Simulation summary

| Compound | Symmetry | Functional | Net magnetic moment [μB/atom] |
|---|---|---|---|
| Li2Ba4OF8 | P4/mmm | r²SCAN | 0.00 |
| Hf3PdSb7 | Pmm2 | r²SCAN | 0.00 |
| ScSiSe | P4/nmm | r2SCAN+rVV10 | 0.00 |
| Sr3Ag2As3 | Cmcm | r²SCAN | 0.00 |
| CaYNiGa2Si | I-4m2 | r²SCAN | 0.00 |
| Mg2GeS4 | Fd-3m | r²SCAN | 0.00 |
| SnV2Br6 | P312 | r2SCAN+rVV10 | 0.00 |
| Pd6PtGeTe2 | I4mm | r²SCAN | 0.00 |